{"formula": "*MoO₂I₂ → *MoOI₂ + *O over Mo(111)", "xc": "harmonic transition-state theory on optB88-vdW//rev-vdW-DF2", "remark": "the same calculation in rev-vdW-DF2 missed its lab check on barriers; a bond is so stretched that an adsorbate may be little more than its pieces; it probably has a faster way to split", "log10 of the forward rate constant in s⁻¹ (200 °C)": 6.3, "log10 of the forward rate constant in s⁻¹ (300 °C)": 7.5, "log10 of the forward rate constant in s⁻¹ (400 °C)": 8.3}